When ordered CdTe₀.₂₅S₀.₇₅ (P-43m, #215) is calculated with DD-RSH-CAM with spin-orbit coupling, the calculated E_g is 1.93 eV. We ran Boltzmann equation in PBEsol on Ag2 In2 Se1 Te3 (C2, #5) (temperature: 300) and found that its mean relative phonon linewidth at 300 K (BTE, PBEsol) is 4.65 % and its coherence fraction κ_C/κ_L at 300 K (PBEsol, BTE) is 4.20 %. When Hf2 N3 Sc1 (P-3m1, #164) is calculated with r²SCAN, the calculated E_g is 0.00 eV. We ran r²SCAN on ScGe₂ (scandium digermanide) (Cmmm, #65) and found that its ρ is 5.54 g cm⁻³, its energy relative to competing phases is 151 meV/atom, its cohesive energy (E_coh) is 4.37 eV atom⁻¹ and its N(E_F) is 0.37 per eV per atom. We ran r2SCAN with independent particles and HSE06's gap, at 589 nm on N3 P1 Si1 (P2₁, #4) (gap: HSE06, wavelength: 589, thickness: 500) and found that its n at 589 nm (for ħω < direct E_g) is 1.97 and its optical birefringence at λ = 589 nm (provided ħω is below the direct bandgap) is 0.107. We ran the Boltzmann equation for a metal (on r2SCAN's electron-phonon coupling, with PBEsol's spin-orbit correction) on CaHg2 (P6/mmm) and found that its conduction-electron mean free path at 300 K calculated with r2SCAN plus any correction for spin-orbit interaction is 6.7 nm, its ρ_ph(300 K) from r2SCAN with any SOC correction is 26.93 μΩ-cm, its r2SCAN resistivity of a square wire of width 8 nm at 300 K, including any spin-orbit correction is 31.4 μΩ-cm, its Drude transport lifetime τ_tr at T = 300 K is 7.67 fs, its resistivity along the most resistive direction divided by that along the least resistive (r²SCAN, any spin-orbit correction included) is 1.50 and its r2SCAN electron-phonon resistivity at 300 K in the lowest-resistivity direction, including any SOC correction is 20.94 μΩ-cm. We ran HSE06+D3 on Lu2 S2 Te1 (Immm, #71) and found that its net spin moment is 0.00 μB per atom. When Bi1 La4 Pt2 (Cmcm, #63) is calculated with r2SCAN+rVV10, the net spin moment is 0.00 μB per atom.